crystal	space group	functional	elastic Debye temperature [K]	experimental value
wurtzite AlN	P63mc	LDA	929.9	Debye temperature 903 K (hexagonal, from elastic constants, from single-crystal elastic constants)